According to HSE06, V_O with 2 added H near the a-La2O3/a-HfO2 interface (distance from interface 1 into the amorphous HfO2: 0.5 Å) (remark: one site in one model; a lower structure may be missing; includes a wider rearrangement of the stack; not checked against measurements) has a binding energy relative to 2 separated H interstitials 3.5 Å deep in amorphous HfO2 (positive for binding), with the Fermi level at the a-La2O3 midgap of 1.25 eV.